* monoclinic K<sub>5</sub>Ce<sub>2</sub>(SO<sub>4</sub>)<sub>6</sub>·H<sub>2</sub>O [Cc, monoclinic]: HSE sizes of the largest moments within atomic spheres (Ce) 0.53 μB
* La2RhN3 [Immm]: r²SCAN field gradient Vzz (La) 3.16 ×10²¹ V/m², field gradient's asymmetry (La) 0.37, quadrupole coupling size (La) 15.7 MHz, highest NQR line (La) 3.33 MHz, field gradient Vzz (Rh) -1.16 ×10²¹ V/m², field gradient's asymmetry (Rh) 0.60